First-principles data

Calculations on ZnS (#186) (hexagonal wurtzite, shear plane (0001), shear direction [1-100], cell otherwise free to deform) with r2SCAN meta-GGA yield a d(Zn–S) of the most stretched bond at shear strain γ = 33.2% of 2.556 Å and a d(Zn–S) of the most stretched bond at shear strain γ = 35% of 2.665 Å.
With HISS, we obtain for a near-interface H_i at the GaAs(001)/pseudomorphic Al0.25Ga0.75As interface (2.8 Å into the Al0.25Ga0.75As from interface 1, bonded to 1 As + 1 Ga at charge +1, bonded to 1 Al at charge -1) (remark: one site in one model; its depth differs with its charge; the same calculation in HSE06 missed its lab check) a +1/-1 trap level above the GaAs valence band edge of 0.88 eV.
With harmonic transition-state theory on optB88-vdW//rev-vdW-DF2, we obtain for the reaction Rh(EtCp)(cod)* → Rh(cod)* + (EtCp)* on Rh(211) precovered with 11.2 H per nm² (1.78 nm² cell, cod: 1,5-cyclooctadiene) (remark: the same calculation in rev-vdW-DF2 missed its lab check on clean surfaces' barriers; may be too fast, as any rise to the separated fragments isn't counted) a log10 of the reactive sticking coefficient at 300 °C, neglecting site blocking by the layer of 0.0.
Calculations on (111)-oriented polar orthorhombic ZrO2 (space group Pca2_1) between short-circuited (0001)-oriented ruthenium electrodes (6 cation planes thick, hcp Ru strained to fit the film, abrupt single-domain model, polarization counted from cubic fluorite, with 1/2 O removed and 1/2 N added for each outermost cation at its top interface, at the bottom electrode) with PBEsol on r²SCAN+rVV10 geometries (remark: the same calculation in r2SCAN+rVV10 missed its lab check; includes any change in the interface's bonding) yield a ferroelectric modulation of the electron barrier height (polarisation away from minus towards the electrode) of -0.24 eV.
With DD-PBE0 on HSE06 geometries, we obtain for the zirconium-zirconium pair (Zr_Al–Zr_Al) in corundum (Al2O3) (charge -1, spin 1/2, about Ci symmetry, nucleus: Zr with 6 O at 2.07 to 2.23 Å, part of the defect and with the most spin, mean of 2 alike) a local spin population from Voronoi analysis of 0.335 electrons.
Calculations on a Ga atom (bonded to 4 O; 3.94 Å from the defect) at an O vacancy (charge +2; the missing O was bonded to 3 Ga; nearest metals Ga at 1.6 Å, Ga at 2.0 Å, Ga at 2.1 Å, Ga at 3.6 Å and Ga at 3.6 Å) in amorphous-phase Ga2O3 with LAK on r²SCAN geometries (remark: such values missed their lab check; a learned potential made the glass; includes a lasting rearrangement of the glass; the sign means little, as η is near 1) yield a ⁷¹Ga quadrupolar coupling constant C_Q of 14.4 MHz.
With HSE06 on r²SCAN+rVV10 geometries, we obtain for a free-standing (110) film of 12 cation layers cut from anatase (I41/amd) TiO2 (with 1 HF taken up on each face per 25 Å² cell) (remark: not checked against measurements; sensitive to the arrangement of H; the k-mesh can miss a band edge) an IP (average of both sides) of 9.95 eV, an Eea averaged over the two sides of 6.06 eV and a theoretical VBM–CBM gap (counting any surface states) of 3.9 eV.
With LAK with a full core hole on r²SCAN geometries, we obtain for an O atom (neighbours Ga at 1.88 Å (which has 5 O), Ga at 2.04 Å (5 O), In at 2.15 Å (6 O); 2.49 Å from the defect) at an O vacancy (charge 0; the missing O was bonded to 1 In and 2 Ga; nearest metals Ga at 2.0 Å, In at 2.1 Å, Ga at 2.3 Å, In at 2.4 Å and In at 3.2 Å) in amorphous In-Ga mixed oxide with a molar In-to-Ga ratio of 2:1 (spectrum broadened by 1 eV, photon energies calibrated using the experimental ZnO peak) (remark: not checked against measurements; a learned potential made the glass) an O K-edge σ_abs at peak 1 of 3 of 1.07 Mb, an absolute height of the 2nd of 3 peaks in the oxygen K-edge absorption spectrum of 0.71 Mb and an oxygen K-edge X-ray absorption cross section at peak 3 of 3 of 0.83 Mb.
With rev-vdW-DF2//r²SCAN+rVV10, we obtain for the reaction MgCl2* + DME(g) → MgCl2(DME)* (DME = 1,2-dimethoxyethane) at a top Mg atom (originally bonded to 5 O) on bare MgO(100) (1.41 nm² cell) (remark: not checked against measurements; a state may be metastable) an energy change on ligand uptake of -1.08 eV.
Calculations on gas-phase Al(CH3CH(CH3)O)(CH3)2 + CH3OH → Al(CH3CH(CH3)O)(CH3O)(CH3) + CH4 with ωB97M-V//ωB97X-D3(BJ) (remark: this method missed its lab check on activation energies) yield a ΔH‡(298 K) relative to separated reactants on the singlet surface of -14.9 kJ mol⁻¹.
Calculations on SiH2Cl2* → SiHCl2* + H* on Co/Si-terminated CoSi(100) with 2.6 acac per nm² (1.56 nm² cell, acac: acetylacetonate) with harmonic transition-state theory on rev-vdW-DF2 (remark: this method missed its lab check on clean surfaces' barriers; it may split as it lands) yield a 200 °C forward rate constant, log10(k/s⁻¹) of 9.5, a 300 °C forward rate constant, log10(k/s⁻¹) of 9.9 and a 400 °C forward rate constant, log10(k/s⁻¹) of 10.2.
Calculations on vacancy-assisted manganese migration in MoP (#187) (occupying the Mo lattice site, associated with a missing Mo atom) with r2SCAN meta-GGA yield a Bader charge of Mn in the lowest-energy configuration of 0.86 e, a local magnetic moment on Mn in the most stable configuration of 3.01 Bohr magnetons, a defect relaxation volume in the ground state of -3.2 Å3 and a d_min(Mn-P) in the lowest-energy configuration of 2.43 Å.
With r2SCAN meta-GGA, we obtain for diffusion of interstitial vanadium in WC (#187) (remark: not checked against measurements) an Em in the (001) plane of 2.35 eV, an activation energy for migration in three dimensions of 3.03 eV and a formation energy of the highest transition state for V migration, referenced to bulk V of 10.82 eV.
With DFT (PBEsol), we obtain for the band of the C-H stretch of CH3 bonded to Al and Mo (the lower in wavenumber of 2 such; one mode per cell) at the reacting site after the step AlMe3 → AlMe2* + Me* on clean (110) surface of molybdenum (A_cell = 1.1 nm²) (remark: such values missed their lab check in r2SCAN+rVV10; the product may have lower forms) a harmonic frequency ω of 2541 cm-1.
Calculations on the gas-phase dissociative electron attachment e⁻ + RhCp(NCMe) → Rh(NCMe)⁻ + Cp (NCMe: acetonitrile) with ωB97M-V//ωB97X-D3(BJ) (remark: not checked against measurements; a ground state's spin is unsure; spin-contaminated) yield a thermochemical threshold at 0 K of 2.84 eV.
Calculations on tetragonal (P42/nmc) HfO2 with Ca on 3.12% of the cation sites, compensating vacancies on 1.56% of the O sites and uncompensated vacancies on 1.56% of the O sites (stress-free, one quasi-random Hf31CaO62 cell) with r2SCAN meta-GGA (remark: the same calculation in r2SCAN+rVV10 missed its lab check; the tetragonal cell is distorted, and is tetragonal only on average) yield a one third of the trace of the static dielectric tensor at fixed strain of 34.5, a smallest eigenvalue of the static εr tensor at zero strain change of 21.9, an intermediate principal static κ at fixed strain of 37.3 and a largest principal static dielectric constant at fixed strain of 44.2.
Calculations on Zr diffusion along the Σ5 (210)[001] symmetric tilt grain boundary in fcc Al with DFT (PBEsol) (remark: the same calculation in r2SCAN missed its lab check) yield a relative stability of substitutional Zr (energy above the lowest-energy Zr state there) of 0.00 eV, an energy of the Zr–vacancy pair on the Al lattice sites above the Zr ground-state configuration there of 0.43 eV and an energy penalty for Zr as an interstitial or interstitialcy relative to its most stable state there of 0.16 eV.
Calculations on Ru on Ge's site in rutile GeO2 (P42/mnm) (net spin 2 μB at charge 0 and 1 μB at charge -1) with HISS (remark: such barriers missed their lab check, and real ones can be far lower) yield a classical thermal barrier for electron capture from the 1D configuration-coordinate model, starting charge state 0 of 0.25 eV, a Marcus barrier for electron capture in charge state 0 of 0.25 eV, a ΔEb for hole capture, q = -1 (classical, from potential energy curves along the configuration coordinate) of 1.96 eV and a Marcus hole-capture barrier, q = -1 of 1.92 eV.
Calculations on the second saddle point along the reaction path for Si–O bond rupture by HF in water-solvated Si(OH)3-OSi(OH)3 (cluster model for SiO2) (2 further explicit waters, etchant at 1 mol/L, associative path; at this point: H transfer) with B3LYP-D4/C-PCM yield a Si–O(leaving group) distance of 1.840 Å and an imaginary-mode frequency νi (magnitude) of 521 cm-1.
Calculations on the band of the Ru-O stretch of OH bonded to Ru (mixed with the skeletal bend at C bonded to O and Ru; skeletal bend at Ru bonded to two C and three O; one mode per cell) at the reacting site after the step O-Ru(C5H5)(CO)2* + H2O → O-Ru(OH)(CO)2* + CpH (earlier: RuCpEt(CO)2 binds at O-H and loses Et as C2H6) on Q³ α-cristobalite SiO2(101) surface (4.9 SiOH nm⁻²) (A_cell = 1.6 nm²) with rev-vdW-DF2 (remark: not checked against measurements; the product may have lower forms; less sure, as it couples to atoms that were held) yield an infrared band strength per cell for out-of-plane polarisation of 9.0 km/mol.
Calculations on the aqueous cleavage of the Si-Si bond of SiF-Si at a corner of a ten-atom cage cut from silicon and capped with H, as on a (111) face (a cluster model of silicon) by HF with H3O⁺ (3 additional explicit water molecules, 1 M preassociated etchant, associative pathway) with PBE0-D3(BJ)/SMD//B3LYP-D4 (remark: this method missed its lab check) yield a Gibbs free energy of association of the separated reactants into the reactant complex at 25 °C of 27.6 kJ mol⁻¹, a Gibbs energy of activation for TS1 measured from the separated reactants (Si-F formation and H transfer, 25 °C) of 85.2 kJ mol⁻¹, a free energy ΔG of the reaction intermediate referenced to infinitely separated reactants (adduct, 25 °C) of 82.0 kJ mol⁻¹, a Gibbs energy ΔG of the second TS (silicon–silicon bond cleavage and hydrogen transfer) relative to the separate reactants at 25 °C of 131.1 kJ mol⁻¹ and a ΔGPC relative to isolated reactants (T = 25 °C) of -33.3 kJ mol⁻¹.
With PBEsol ΔSCF on r²SCAN+rVV10 geometries, we obtain for a C atom (in C6H14O3V; bonded to H, O and 2 C; one of 2 alike) of the adsorbed product of the step N-H* + VO(OiPr)3 → N-VO(OiPr)2* + iPrOH on β-Si3N4(0001) surface with 6.0 NH2 and 6.0 NH groups per nm² (surface concentration Γ = 0.67 nm⁻²) (remark: its lab check passed, but had no case like this; the product may have lower forms) an EB(C 1s) (adsorbate-free surface E_vac = 0, calibrated to one experimental line) of 290.72 eV.
With r²SCAN with HSE06 band edges, we obtain for Bi on B's site in zinc-blende BP (F-43m) (remark: an unsure finite-size correction) a ZPL of the conduction-band-to-defect transition (initial charge state +2) of 1.20 eV, an E_rel (e⁻ capture at q = +2) of 0.08 eV and a PL band width W(300 K) for electron capture by the +2 state of 0.15 eV.
With CCSD(T)//ωB97X-D3(BJ), we obtain for the gas-phase dissociative ionization e⁻ + Si(OMe)2(OEt) → Si(OMe)2 + OEt⁺ (rearranged) + 2 e⁻ (remark: not checked against measurements) a thermochemical threshold at 0 K of 9.15 eV.
With RPBE ΔSCF on r²SCAN+rVV10 geometries, we obtain for a surface Co atom (bonded to 7 Si, and to W of the adsorbate; 0.4 Å below the adsorbate-free surface's top heavy atom) beside intact adsorbed WCl5 on Si-terminated bare CoSi2(111) surface (outermost trilayer Si-Co-Si) (surface concentration Γ = 0.91 nm⁻²) (remark: its lab check passed, but had no case like this; may be in another magnetic state; its calibration, in a metal, may not carry over; at best metastable, as a reacted form is lower) a Co 2p3/2 core-level binding energy (CLBE, Fermi-level reference, aligned to one measured peak) of 778.69 eV.
Calculations on polar orthorhombic (space group No. 29) Hf0.5Zr0.5O2 co-substituted with Al (3.12% of cation sites) and Sc (3.12% of cation sites) plus compensating O-site vacancies (1.56% of O sites) (zero stress, single Hf15Zr15AlScO63 SQS, homogeneous polarization switching via the tetragonal phase) with DFT (PBEsol) (remark: not checked against measurements) yield a switching barrier Eb of 45.0 meV per formula unit, a reaction energy of polarization switching, E_final − E_initial, without dopant rearrangement of 13.4 meV per formula unit and a half of the polarisation reversal 2P_s along the c-axis of 48.8 μC/cm2.
Calculations on the yttrium-vacancy pair (Y_La–V_O) in A-La2O3 (charge -1, spin 1/2, on the O site with 6 La at a mean 2.73 Å, about C1 symmetry, nucleus: La with 7 O at 2.35 to 2.83 Å, 3.84 Å from the atom with the most spin) with DD-PBE0 on HSE06 geometries (remark: this charge is never the stable one; the defect's images may have set the spin's place; the isotropic part lacks core polarization) yield an A_iso(¹³⁹La) of -10.6 MHz and an anisotropic ¹³⁹La hyperfine coupling constant b (A∥ = a + 2b) of 3.96 MHz.
Calculations on Al(N(CH3)2)Cp adsorbed on Al-terminated Ni2Al3(10-11) with r²SCAN+rVV10//rev-vdW-DF2 (remark: the same calculation in rev-vdW-DF2 missed its lab check) yield a ΔE_form (ref. Al(s), CH4(g), NH3(g), H2(g)) of 6.27 eV.
With r2SCAN meta-GGA, we obtain for the aluminum-phosphorus pair (Al_Si–P_C) in 4H-SiC (4H phase, charge state 0, on the C site coordinated by 4 Si at 1.89 Å and the Si site coordinated by 4 C at 1.88 to 1.89 Å) (remark: such values missed their lab check) an initial-state contribution to the C 1s XPS binding-energy shift from the pristine crystal, averaged over 3 atoms 2.4 Å from the defect centre of -0.68 eV, an initial-state contribution to the Si 2p XPS binding-energy shift from the pristine crystal, averaged over 3 atoms 2.7 Å from the defect centre of 0.00 eV, an initial-state contribution to the Si 2p XPS binding-energy shift from the pristine crystal, averaged over 4 atoms 3.2 Å from the defect centre of -0.11 eV, an initial-state contribution to the Si 2p XPS binding-energy shift from the pristine crystal, averaged over 3 atoms 3.7 Å from the defect centre of -0.14 eV, a C 1s initial-state CLS (binding-energy scale, perfect-crystal reference) of one atom at a distance of 3.9 Å from the defect centre of 0.14 eV and a Si 2p initial-state CLS (binding-energy scale, perfect-crystal reference) of one atom at a distance of 4.3 Å from the defect centre of 0.26 eV.
Calculations on Bi on Ta's site in Ta5N6 (P63/mcm) (the lowest of the inequivalent sites) with PBEsol on r²SCAN geometries (remark: not checked against measurements) yield a Bi impurity formation energy, referenced to bulk Bi and bulk Ta of 6.66 eV.
With r2SCAN meta-GGA, we obtain for vacancy-assisted iron migration in RuSi (#221) (occupying the Ru lattice site, associated with a missing Ru atom) a Bader charge of Fe in the lowest-energy configuration of -0.34 e, a local magnetic moment on Fe in the most stable configuration of 0.25 Bohr magnetons, a defect relaxation volume in the ground state of -9.9 Å3, a d_min(Fe-Si) in the lowest-energy configuration of 2.41 Å and a d_min(Fe-Ru) in the lowest-energy configuration of 2.88 Å.
With HISS + one-dimensional multiphonon theory with HSE06 coupling, we obtain for the silicon-silicon pair (Si_Hf–Si_Hf) in baddeleyite-type HfO2 (spin state with total moment 0 μB for defect charge 0 and 1 μB for defect charge -1) (remark: one charge is never the lowest (negative U); one vibration describes it poorly; from an extrapolated curve; such values missed their lab check badly, and real capture can be far faster) a direct multiphonon-emission cross section for conduction-band electron capture at room temperature, q = 0 of 1.5e-24 cm².